CdY2Ge2 (space group #127), Hg_Cd, 1 of 6 replaced by r²SCAN+SOC => D(E) averaged from about 0.4 eV below to about 0.4 eV above EF 0.278 states/eV per atom
Nb2NiS4Se2, 2D sheet by BEEF-vdW => D(E) averaged from about 0.4 eV below to about 0.4 eV above EF 0.200 states/eV per atom
YSi2 (space group #191), Sn_Y, 1 of 8 replaced by HSE06 => D(E) averaged from about 0.4 eV below to about 0.4 eV above EF 0.436 states/eV per atom
GaPt6Cr (space group #123), Cr_Ga[0], periodic cell with 32 atoms by r²SCAN => D(E) averaged from about 0.4 eV below to about 0.4 eV above EF 0.942 states/eV per atom, electron spin polarization in an energy window around EF 41.15 %, total magnetic moment per cell 15.12 μ_B, maximum site-projected spin moment 3.276 μ_B
Ti2AlN (space group R3m), neutral Ti vacancy (site 2 of 2), 28-atom cell by optB88-vdW => D(E) averaged from about 0.4 eV below to about 0.4 eV above EF 0.487 states/eV per atom
CuBaAs (space group #194), Cu_i[0], periodic cell with 24 atoms by SG4 => D(E) averaged from about 0.4 eV below to about 0.4 eV above EF 0.302 states/eV per atom
Ni2AlO4 (space group I41/amd), Co substituting for Al, 1 in 4 by r²SCAN+rVV10 => D(E) averaged from about 0.4 eV below to about 0.4 eV above EF 0.413 states/eV per atom, electron spin polarization in an energy window around EF 88.96 %, total magnetic moment per cell 14 μ_B, maximum site-projected spin moment 2.239 μ_B
Mg4Zr5 (space group I4/mmm) by r²SCAN => D(E) averaged from about 0.4 eV below to about 0.4 eV above EF 0.975 states/eV per atom
CaTi2O4 (space group Cmcm), Sn substituting for Ti, 1 in 12 by r²SCAN+SOC => D(E) averaged from about 0.4 eV below to about 0.4 eV above EF 0.392 states/eV per atom
Al6AgNiRu2 (space group #38), Ni_Ru[0] (next to 9 Al, 1 Ni and 4 Ru), periodic cell with 30 atoms by optB86b-vdW => D(E) averaged from about 0.4 eV below to about 0.4 eV above EF 0.298 states/eV per atom
Al2GaZr (space group #123), V_Zr[0], periodic cell with 32 atoms by r²SCAN => D(E) averaged from about 0.4 eV below to about 0.4 eV above EF 0.329 states/eV per atom
InAu5Cu3 (space group #8) by r²SCAN => D(E) averaged from about 0.4 eV below to about 0.4 eV above EF 0.275 states/eV per atom
Ga6Ni2Co (space group #164), Li_Ni, 1 of 8 replaced by HSE06 => D(E) averaged from about 0.4 eV below to about 0.4 eV above EF 0.379 states/eV per atom
Al2CuCo2 (space group #139) by OFR2 => D(E) averaged from about 0.4 eV below to about 0.4 eV above EF 0.665 states/eV per atom, electron spin polarization in an energy window around EF -49.49 %, maximum site-projected spin moment 1.272 μ_B
W4SrO12 (space group #229), C_i[0], periodic cell with 34 atoms by HSE12s (remark: doubtful: the cell's symmetry or starting geometry may have kept it from a lower structure) => D(E) averaged from about 0.4 eV below to about 0.4 eV above EF 0.184 states/eV per atom
Ti3NbAl12 (space group Im-3m) by OFR2 => D(E) averaged from about 0.4 eV below to about 0.4 eV above EF 0.564 states/eV per atom, ΔE_mix vs. Pm-3m TiAl3 and Pm-3m NbAl3 0.657 meV atom⁻¹
GaIr7 (space group #225) by r²SCAN+SOC => D(E) averaged from about 0.4 eV below to about 0.4 eV above EF 0.802 states/eV per atom
AlAu2V8SiB4 (space group #44) by LDA => D(E) averaged from about 0.4 eV below to about 0.4 eV above EF 0.557 states/eV per atom
Ru3MoSi2 (space group #123), Mn_Ru (13-fold site), 1 of 12 replaced by HSE12s => D(E) averaged from about 0.4 eV below to about 0.4 eV above EF 0.328 states/eV per atom
A15 Mo3Sn (space group Pm-3n), Ga substituting for Mo, 1 in 24 by TM => D(E) averaged from about 0.4 eV below to about 0.4 eV above EF 0.594 states/eV per atom
Fe4Nb5Si4 (space group #87) by HISS => D(E) averaged from about 0.4 eV below to about 0.4 eV above EF 0.401 states/eV per atom
Sn3Pd3Mg2 (space group #193) by HSEsol => D(E) averaged from about 0.4 eV below to about 0.4 eV above EF 0.274 states/eV per atom
ZnAu3 (space group #166), Pt_Au (next to 9 Au and 3 Zn), x_Pt = 16.7% by PBEsol => D(E) averaged from about 0.4 eV below to about 0.4 eV above EF 0.334 states/eV per atom
NiMoTi4 (space group #123), Mo_Ti[0] (next to 4 Mo, 1 Ni and 9 Ti), periodic cell with 24 atoms by PBEsol => D(E) averaged from about 0.4 eV below to about 0.4 eV above EF 1.247 states/eV per atom
Nb3Ta5C2N2 (space group #156), V_C[0] (site 2 of 2), periodic cell with 48 atoms by rMS-RPBEl => D(E) averaged from about 0.4 eV below to about 0.4 eV above EF 0.424 states/eV per atom
D022 Pd3Nb (space group #139), Cd_Nb, 1 of 9 replaced by r²SCAN+SOC => D(E) averaged from about 0.4 eV below to about 0.4 eV above EF 0.477 states/eV per atom
Co3Ir3MoTa (space group #38) by mTASK (remark: doubtful: the cells may be in different spin or electronic states, so their differences needn't come from the stated change) => D(E) averaged from about 0.4 eV below to about 0.4 eV above EF 0.673 states/eV per atom
Ni2La3N3Sb2 (space group #139) by r²SCAN => D(E) averaged from about 0.4 eV below to about 0.4 eV above EF 0.271 states/eV per atom
ZnNi6Ta (space group #187) by vdW-DF-cx (remark: doubtful: the average over energy may be far from the value at the Fermi level itself, and can even change the other way) => D(E) averaged from about 0.4 eV below to about 0.4 eV above EF 0.819 states/eV per atom
MoV2B4 (space group #71), Ga_B (9-fold site), 1 of 20 replaced by r²SCAN => D(E) averaged from about 0.4 eV below to about 0.4 eV above EF 0.404 states/eV per atom
Sn12Ge29As (space group #8) by HSE06 => D(E) averaged from about 0.4 eV below to about 0.4 eV above EF 0.103 states/eV per atom
CsCl-type PdSc by r²SCAN+SOC => D(E) averaged from about 0.4 eV below to about 0.4 eV above EF 0.635 states/eV per atom